We ran HSE06 hybrid DFT on BaMg₂P₂ [#70] and found that its calculated band gap is 1.61 eV.